Simulation summary

(100)-oriented CaRhSiN surface [P4/nmm], 3.9 Å thick film | r2SCAN meta-GGA | electron affinity 3.36 eV
Ra2TeF2 [I4/mmm], (101) surface, 8.5 Å film | HLE16 | electron affinity 1.17 eV
(11-20)-oriented ordered Rb0.5K2.5P surface [P3m1], 5.7 Å thick film | vdW-DF-cx | electron affinity 0.60 eV
HfSi2C3 [Imm2], (100) surface, 8.0 Å film | r2SCAN meta-GGA | electron affinity 3.45 eV
(010)-oriented Sr5CaO6 surface [C2/m], 5.4 Å thick film | DFT-LDA | electron affinity 2.06 eV
(110)-oriented Pb2Ti3O8 surface [C2/m], 5.3 Å thick film | r2SCAN+rVV10 | electron affinity 2.76 eV
ZrSHBr, neutral Br vacancy in a sheet, 48-atom cell | DFT-LDA (remark: doubtful) | electron affinity 5.91 eV
(001)-oriented CsAu2F7 surface [C2/c], 6.3 Å thick film | HSE06 hybrid DFT | electron affinity 4.91 eV